DFT results

PBEsol, from the optical spectrum gives Be₁₇Nb₂ (space group R3̄m) (wavelength: 633, thickness: 10) a free-carrier plasma frequency ωp of 4.32 eV.

r2SCAN+rVV10, from the optical spectrum gives BiTeSe₃ (space group P2₁/m) a free-carrier plasma frequency ωp of 2.07 eV.

r2SCAN, from the optical spectrum predicts that Hf₂BaN₃ (space group P3̄m1) has a free-carrier plasma frequency ωp of 4.39 eV.

r2SCAN, from the optical spectrum predicts that SnPdTm (space group Pnma) has a free-carrier plasma frequency ωp of 3.99 eV.

r2SCAN, from the optical spectrum gives Nb₂O₃N (space group Imm2) a free-carrier plasma frequency ωp of 3.06 eV.

r2SCAN, from the optical spectrum predicts that CsRb8AuO (space group Cmcm) (wavelength: 633, thickness: 10) has a free-carrier plasma frequency ωp of 1.75 eV.

r2SCAN, from the optical spectrum predicts that Ti₂Mg₄O₃N₃ (space group P3̄m1) has a free-carrier plasma frequency ωp of 2.70 eV.

r2SCAN+rVV10, from the optical spectrum predicts that In₄S₅ (space group R3̄m) has a free-carrier plasma frequency ωp of 3.74 eV.